DFT results

1. HfRu(110) (Pm-3m) on top of ScPtSb(110) (F-43m): r2SCAN+rVV10 shortest film–substrate distance 2.71 Å, interfacial dipole 0.571 eV